Calculated properties

Within AM05, MgIn3Ga2O8 in Imm2 (remark: doubtful: it includes the strain energy of another functional's geometry) is found to have a mixing enthalpy with respect to F4̄3m MgGa₅O₈ and F4̄3m MgIn₅O₈ of 16.35 meV atom⁻¹.